Formula, Case, Theory, Remark, XPS chemical shift of Mo 3d5/2 vs. Mo bonded to 6 F in MoF6(g) (adsorbate-free surface work function added) [eV]
bare Al(111), "Mo atom (bonded to 6 F) of intact adsorbed MoF6, coverage 0.91 per nm²", RPBE ΔSCF on r²SCAN+rVV10 geometries, "not checked against measurements; at best metastable, as a reacted form is lower; about the mean of a spin-split line; less sure for a transition metal in a compound", -9.64